At the rev-vdW-DF2 level, Nb7P4 [C2/m, #12] (remark: not checked against measurements) shows a ΔG_f(200 °C) in the harmonic approximation, relative to solid Nb and black P of -0.869 eV atom⁻¹, a ΔG_f(300 °C) in the harmonic approximation, relative to solid Nb and black P of -0.863 eV atom⁻¹ and a ΔG_f(400 °C) in the harmonic approximation, relative to solid Nb and black P of -0.857 eV atom⁻¹.